Simulation summary

Task: estimate the r²SCAN+SOC result for a nitrogen dopant on an oxygen site (site 1 of 3) in huntite-type TmAl3B4O12 (1 in every 24 substituted) (remark: doubtful).
Answer: net spin moment of the cell 4.774 μB, largest spin moment on one atom 1.817 μB and largest orbital moment on one atom, in size 0.986 μB

Task: estimate the PBEsol result for a fluorine dopant on an oxygen site (5-fold site) in RbLiCrO4 (P31c) (with 12.5% fluorine).
Answer: net spin moment of the cell 1 μB and largest spin moment on one atom 0.725 μB

Q: What does r2SCAN give for a copper dopant on a zinc site (next to 1 S and 3 Se) in ordered Mg0.5Zn0.5S0.5Se0.5 (Cm) (1 in every 8 substituted)?
A: The net spin moment of the cell is 1 μB and the largest spin moment on one atom is 0.370 μB.

Q: What does r2SCAN give for N substituting for O (next to 4 Gd) in Gd6MoO12 (R-3) (4.17% N) (remark: doubtful)?
A: The net spin moment of the cell is 83 μB and the largest spin moment on one atom is 6.745 μB.

Q: What does r²SCAN+rVV10 give for the neutral fluorine interstitial in h-lithium manganese borate (36-atom simulation cell) (remark: not the ground state)?
A: The net spin moment of the cell is 29 μB and the largest spin moment on one atom is 4.282 μB.

Task: estimate the PBEsol result for a cobalt dopant on a beryllium site in zinc-blende beryllium telluride (1 in every 16 substituted).
Answer: net spin moment of the cell 3 μB and largest spin moment on one atom 2.016 μB

Task: estimate the r2SCAN result for a neutral missing lithium atom in LiMgCl2Br (P21/m) (30-atom simulation cell).
Answer: net spin moment of the cell 1 μB and largest spin moment on one atom 0.250 μB

Q: What does PBEsol give for an arsenic dopant on a tin site (2-fold site) in CaSn2O4 (Imma) (with 25% arsenic)?
A: The net spin moment of the cell is 1 μB and the largest spin moment on one atom is 0.191 μB.

Task: estimate the r2SCAN result for Si substituting for V in alpha-Cu3V2O8 (P-1) (1 in 4) (remark: doubtful: two programs disagree under PBEsol).
Answer: net spin moment of the cell 5 μB

Task: estimate the PBEsol+SOC result for an antimony dopant on an arsenic site in CeNiAs (P-6m2) (1 in every 8 substituted).
Answer: net spin moment of the cell 4.368 μB, largest spin moment on one atom 0.446 μB and largest orbital moment on one atom, in size 0.265 μB

Q: What does r2SCAN give for a neutral missing zinc atom in Sc2Zn2O5 (P-3m1) (36-atom simulation cell)?
A: The net spin moment of the cell is 2 μB and the largest spin moment on one atom is 0.270 μB.

Q: What does PBEsol give for a ruthenium dopant on a hafnium site in cotunnite hafnia (1 in every 8 substituted)?
A: The net spin moment of the cell is 2 μB.

Q: What does PBEsol+U give for a sulfur dopant on a nitrogen site in Ba3NiN2O (P4/mmm) (1 in every 8 substituted)?
A: The net spin moment of the cell is 7.002 μB and the largest spin moment on one atom is 1.198 μB.

Q: What does PBE0 give for a platinum dopant on a gallium site in gallium phosphide (1 in every 27 substituted) (remark: doubtful)?
A: The net spin moment of the cell is 3 μB and the largest spin moment on one atom is 0.638 μB.

Q: What does LDA give for Hf substituting for Ba in cubic BaZrO3 (Pm-3m) (1 in 8) (remark: doubtful: the moment doesn't fit the electron count, so bands are partly filled on this k-mesh)?
A: The net spin moment of the cell is 1.004 μB and the largest spin moment on one atom is 0.487 μB.

Q: What does PBEsol give for a neutral missing phosphorus atom in Ba2AuP (R-3m) (28-atom simulation cell) (remark: doubtful)?
A: The net spin moment of the cell is 1.003 μB.